Simulation summary

Formula, Symmetry, Case, Theory, Result
w-BN, P63mc, -0.75% biaxial strain in the (0001) plane, PET-OMAD-S (machine-learned potential), lowest zone-center optical phonon frequency (negative if imaginary) 447.4 cm⁻¹
Sn2GeSi4, #160, -, SevenNet-0 (machine-learned potential), lowest zone-center optical phonon frequency (negative if imaginary) 19.59 cm⁻¹
BaAl2HfO6, #44, -, MACE-MPA-0 (machine-learned potential), lowest zone-center optical phonon frequency (negative if imaginary) -179.0 cm⁻¹
SnSiGe2, #156, "+3% equibiaxial strain in (0001), other strain components zero", GGA-PBE, lowest zone-center optical phonon frequency (negative if imaginary) 52.99 cm⁻¹
NiSi2, Fm-3m, +2% biaxial strain in the (111) plane, GGA-PBE, lowest zone-center optical phonon frequency (negative if imaginary) 272.4 cm⁻¹
BVO4, #82, -, GGA-PBEsol, lowest zone-center optical phonon frequency (negative if imaginary) 80.84 cm⁻¹; mean clamped-ion dielectric constant 3.549; static refractive index n(0) averaged over directions 1.884; refractive index difference n_e − n_o 0.002
Hg2SSe, #8, -, PET-OMat-S (machine-learned potential), lowest zone-center optical phonon frequency (negative if imaginary) 21.61 cm⁻¹
Cu2InGaO4, #164, -2.4% isotropic strain within the (0001) plane, MACE-MPA-0 (machine-learned potential), lowest zone-center optical phonon frequency (negative if imaginary) 41.86 cm⁻¹